Simulation summary

baddeleyite-type hafnium(IV) oxide, W–Ca complex (W_Hf–Ca_Hf), charge -2, spin 1, about C1 symmetry, nucleus: W with 7 O at 1.97 to 2.21 Å, part of the defect and with the most spin; r²SCAN on HSE06 geometries (remark: transition-metal guests' couplings missed their lab check; the orbital term is left out, and may be large; the isotropic part lacks core polarization; in a test radical the isotropic part was over 25% off the all-electron value); dipolar hyperfine constant T(¹⁸³W) (A∥ = A_iso + 2T) 9.02 MHz